F$_{13}$Na$_{5}$Zr$_{2}$ (C2/m) | r2SCAN+rVV10 | shear modulus: 25 GPa | Young's modulus: 64 GPa
InSnTe (R$\bar{3}$m), (0001) facet | r2SCAN+rVV10 | ionization potential: 4.9 eV
Tb2PdAl4Ge2 (I4/mmm, tetragonal), (100) surface | r²SCAN | surface energy: 1.1 J/m²
CN$_{2}$Zn (I$\bar{4}$2d) | the study of doping limits (r2SCAN, against HSE06's band edges) | n-type doping limit below the conduction-band bottom: 0.80 eV | p-type doping limit above the valence-band top: 1.35 eV
hatchite (AgAs$_{2}$PbS$_{5}$Tl) | HSE06 | theoretical band gap: 2.2 eV
Al$_{3}$FeSc$_{4}$ (P4/mmm) | r2SCAN, from the Fermi surface | mean plasma frequency: 3.31 eV
NiUZn (P$\bar{6}$2m) | r²SCAN | largest atomic moment: 1.95 μB | magnetisation: 0.00 T | size of the spin polarisation at Fermi level: 0.00 % | lead of parallel spins over the best other order: -11 meV per magnetic atom
Sr2ZnAl3 (Cm) | r²SCAN | bulk modulus: 45 GPa
Ag$_{2}$CuS$_{4}$Sb (I$\bar{4}$2m) | r2SCAN+rVV10 | formation energy: -0.2 eV per atom
AlC$_{3}$Ho$_{3}$ (P3m1) | r2SCAN+D4 | exfoliation energy: 58.6 meV/Å² | exfoliation energy without the dispersion term: 45.98 meV/Å²
AlSrZn (C2/m), (001) facet, sites: 1 | RPA, on RPBE's structures | adsorption energy of N in the RPA: -1.12 eV
Pd$_{5}$Sn$_{3}$Sr (Cmcm), (130) facet | RPBE | work function: 3.9 eV
Se$_{36}$TiW$_{17}$ (P$\bar{6}$m2) | HSE06+D3 | formation energy: -0.6 eV per atom
Er2CuGe4O12 (P-1, triclinic) | r²SCAN (remark: 4f moments left out; the magnetic order is undecided) | net magnetic moment: 0.1 μB per atom
B$_{16}$Ca$_{7}$O$_{48}$PbZr$_{8}$ (R$\bar{3}$) | PBE0 | theoretical band gap: 6.2 eV
B$_{2}$CaMgO$_{6}$Sr (Cm) | HSE06 | theoretical band gap: 6.3 eV
AgZn2InTe4 (I-42m), (102) surface | the study of adsorption in HSE06+D4 (starting from r2SCAN+rVV10's structures) | adsorption energy of CO by HSE06+D4: -0.33 eV
Bi$_{3}$InSe$_{8}$Sn$_{2}$ (C2/m) | r²SCAN | electronic permittivity by r2SCAN: 15.20
Hg2Sn2SbP3 (C2) | r2SCAN+rVV10 | shear modulus: 27 GPa | Young's modulus: 71 GPa
monoclinic Mo$_{9}$O$_{26}$ (P2/c) | r2SCANh | theoretical band gap: 0.1 eV
Ba$_{2}$BrCuO$_{2}$ (R$\bar{3}$m) | a fit to the RPA's screening (on r2SCAN's bands) | inverse range of the screening: 1.22 Å⁻¹
Al2CS (I-42d), Pd on Al's site | r2SCAN, against HSE06's band edges | defect's donor level, below the conduction-band bottom: 0.67 eV | defect's deepest level, from the nearer band edge: 0.67 eV | peak of the defect's emission: 1.38 eV | defect's classical barrier to capture: 0.98 eV
BaNb$_{7}$O$_{9}$ (P4/mmm), (001) facet | r²SCAN | adsorption energy of F by r2SCAN: -1.858 eV
Na$_{2}$Cu(C$_{3}$H$_{2}$O$_{3}$N$_{3}$)$_{4}$·6H$_{2}$O (P$\bar{1}$) | r2SCAN+rVV10 | formation energy: -0.8 eV per atom
NdCoC2 (Cc, monoclinic), (010) surface | RPBE | adsorption energy of whole NH3 in RPBE: -0.53 eV
Ag16Cu8SbP7S32 (I-4) | r2SCANh | formation energy: -0.3 eV per atom
Cd$_{5}$OS$_{4}$ (I$\bar{4}$), neutral point defect V$_{Cd}$, under cadmium-rich conditions | r²SCAN | formation energy: 4.0 eV
ScCuGe (Pnma) | r²SCAN | density: 6.18 g/cm³ | energy above competing phases: 14 meV/atom | cohesive energy: 4.63 eV/atom | states at Fermi level: 0.20 per eV per atom
4H-CSi, point defect Mo$_{Si}$ | the study of a defect (r2SCAN, against HSE06's band edges) | defect's formation energy in mid-gap, under the growth that favours it: 3.56 eV | defect's formation energy in mid-gap on its cheapest site, under the growth that favours it: 3.56 eV
ordered LiBr$_{0.5}$Cl$_{0.5}$ (P3m1), neutral point defect V$_{Li}$, under lithium-rich conditions | r²SCAN | formation energy: 4.8 eV
CdC$_{6}$H$_{6}$O$_{6}$N$_{2}$·5H$_{2}$O (C2/c), (001) facet | r2SCAN+rVV10 (remark: may be polar) | surface energy: 1.1 J/m²
O$_{8}$Pb$_{3}$Si (P3$_{2}$21) | HSE06 | theoretical least direct gap: 0.19 eV